Cu(111)/double-layer graphene coincidence interface containing Co, solute coverage of one atom per 0.66 nm², surface unit cells matched 12:13, relative rotation 16.1°, -1.5% and -1.5% strain on graphene / r²SCAN+rVV10 (remark: not checked against measurements; an idealized interface, with no sites tried inside the graphene) / free-surface segregation energy from a substitutional site in bulk Cu (negative if bound) (solute on the graphene fracture surface): 3.61 eV
TaBr* + H* → Ta* + HBr* on the aluminum-terminated (110) surface of Al3Ta / harmonic transition-state theory on RPBE//rev-vdW-DF2 (remark: a lower minimum lies just before the saddle) / log10 of the forward rate constant in site⁻¹ s⁻¹ at 200 °C and unit coverages: -8.4 / log10 of the forward rate constant in site⁻¹ s⁻¹ at 300 °C and unit coverages: -4.6 / log10 of the forward rate constant in site⁻¹ s⁻¹ at 400 °C and unit coverages: -2.0
am-Al2O3 with a surface F concentration of 7.2 at./nm², surface F atom (bonded to 2 Al; 0.1 Å above the adsorbate-free surface's top heavy atom) beside reacted MoF6 (turned into F6MoO (with O from the slab, on Al)), surface concentration Γ = 0.90 nm⁻² / PBEsol ΔSCF on r²SCAN+rVV10 geometries (remark: its lab check passed, but had no case like this; one small patch, and a learned potential made the glass; the surface is metastable, as it has a lower form; other products may be lower) / F 1s binding energy (referenced to the vacuum level of the adsorbate-free surface, calibrated to one measured line): 692.47 eV
the Ta vacancy on Si/Ta-terminated C40 TaSi2(11-20), ideal cut, lowest-energy termination / PBEsol (remark: not checked against measurements; a lower form of the defect may exist; this ideal face wouldn't be stable in equilibrium) / E_f,eff (300 °C, stoichiometric bulk reference): 0.14 eV
I-substituted PtSi(011) (Si-terminated, one Si → I, site depth 3.1 Å), b < a < c setting / r²SCAN+rVV10 on rescaled rev-vdW-DF2 geometries (remark: the same calculation in rev-vdW-DF2 missed its lab check on pure metals) / energy to replace one silicon atom with iodine, referred to gaseous HI less half a molecule of H2 and to solid silicon: 4.14 eV / E_segr from a like site at 5.1 Å depth to this site (negative if exothermic): 0.15 eV
CH3CH(CH3)O* on Si/Ti-terminated Ti5Si3(0001), A = 1.44 nm² / RPBE//rev-vdW-DF2 (remark: not checked against measurements; the surface itself rearranges; a forced packing, past saturation; its magnetic state may differ from rev-vdW-DF2's; the program warned about an electronic state) / average formation energy ΔE_form per adsorbed species at 6.3 adsorbates/nm², with gaseous CH4, H2O and H2 as references: 2.67 eV
gaseous SnF(OH)2, name: fluorodihydroxotin / ωB97X-D3(BJ) / zero-point energy: 0.747 eV / lowest harmonic vibrational frequency: 66 cm⁻¹ / largest harmonic wavenumber: 3871 cm⁻¹
methylated a-SiO2 (SiOCH model) with 2.8 Si-CH3 and 1.4 OH per nm², 1-hexyne adsorbed, supercell area of 1.45 nm² / ωB97M-V//r²SCAN+rVV10 (remark: not checked against measurements; one patch of a glass that a learned potential made; the slab may have a lower form) / molecular E_ads, negative for exothermic adsorption: -0.82 eV
a rearranged form of amorphous HfO2 with F, after replacing 3.3 O per nm² by 2 F each, 1.20 nm² cell / r²SCAN+rVV10 (remark: a rebuilt layer, which a real surface needn't reach; one patch of a glass that a learned potential made; the slab may be too thin) / Q_Bader (mean) of added F bound to 1 Hf: -0.69 e / mean bonded F-Hf interatomic distance, added F attached to 1 Hf: 1.899 Å
aqueous cleavage of the Si-O bond of Si(OSi(OH)3)2F-OSi(OH)3 (a cluster model of SiO2) by HF with H3O⁺, 3 more waters included explicitly, 1 mol dm⁻³ etchant with its components already associated, proceeds associatively / r²SCAN-D4/SMD//B3LYP-D4 (remark: this method missed its lab check) / ΔG‡ at 25 °C (maximum rise in G from the reactants or any prior minimum): 63.3 kJ mol⁻¹ / log10 k (Eyring, per bond, k in s⁻¹, 25 °C, 1 M preassociated etchant): 1.7
RuI2 adsorbed on Ru(0001) / optB88-vdW//rev-vdW-DF2 (remark: the same calculation in rev-vdW-DF2 missed its lab check) / formation energy relative to Ru(s), HI(g) and H2(g): -3.25 eV
pristine NiAl (110) facet, F atom (in F5W; bonded to W; one of 2 alike) of reacted WF6 (split into F5W (on Al and Ni) and F (on Al)), surface concentration Γ = 1.08 nm⁻² / r²SCAN ΔSCF on r²SCAN+rVV10 geometries (remark: its lab check passed, but had no case like this; other products may be lower) / EB(F 1s) (EF = 0, calibrated to one experimental line): 684.46 eV